Computed values

With optPBE-vdW, we obtain for Ti<sub>5</sub>MoAl<sub>2</sub>C<sub>4</sub> (P-3m1) a theoretical energy band gap of 0.00 eV.
Calculations on Al<sub>2</sub>PAs (I-42d) with SCAN yield a mean atomic volume of 21.6 Å3/atom.
Calculations on Sc<sub>3</sub>Zr (Pm-3m) with DFT (r2SCAN) yield an E<sub>f</sub> of 0.05 eV per atom.
With DFT (r2SCAN), we obtain for Nb<sub>4</sub>CoIr<sub>3</sub> (I4/mmm) a D(E) averaged from about 0.4 eV below to about 0.4 eV above E<sub>F</sub> of 0.869 states/eV per atom, a maximum phonon frequency at Γ (simulation cell) of 254.7 1/cm and a mixing energy relative to NbIr and NbCo in the P4/mmm structure of 11.81 meV per atom.
Calculations on Sn<sub>3</sub>Te<sub>2</sub>I<sub>2</sub> (C2/m) with PET-OMAD-S (machine-learned potential) yield a maximum phonon frequency at Γ (simulation cell) of 133.6 1/cm.
Calculations on CdHfO<sub>3</sub> (R-3) with DFT (r2SCAN) yield a static dielectric constant of 15.2.
With HISS+SOC, we obtain for Hf<sub>3</sub>GaN<sub>2</sub> (Immm) a mean atomic volume of 14.2 Å3/atom.
With DFT (r2SCAN), we obtain for HfAuIn (F-43m) a softest optical mode frequency at q = 0 (negative if unstable) of 138.2 1/cm, an average lattice thermal conductivity at 300 K of 13.33 W/(m K) and an average lattice thermal conductivity of the isotopically pure crystal at 300 K of 13.39 W/(m K).
Calculations on AgAlS<sub>2</sub> (R-3m) (-1% biaxial strain in the (0001) plane) with DFT (PBEsol) yield a strain energy per atom of 1.892 meV per atom and a mean in-plane normal stress in the tension-positive convention of -1.467 GPa.
With DFT (r2SCAN), we obtain for Lu<sub>4</sub>S<sub>4</sub>TeSe (C2/m) a mean atomic volume of 26.9 Å3/atom.
Calculations on Co<sub>3</sub>NiFe<sub>4</sub> (Im-3m) with DFT (r2SCAN) yield a softest optical mode frequency at q = 0 (negative if unstable) of 124.8 1/cm.
With r²SCAN+SOC, we obtain for Ba<sub>2</sub>CuZn (R3m) a mean atomic volume of 38.0 Å3/atom.